RbAu2PSe4 (space group I222) was studied in DFT-PBEsol, where its hole effective mass (harmonic mean over directions) equals 0.459 m_e.
Within DFT-r2SCAN, Lu6TaO12 (space group R-3) (-3% biaxial strain in the (0001) plane) is found to have a lattice strain Δd/d0 of the (0001) planes of 2.221 %.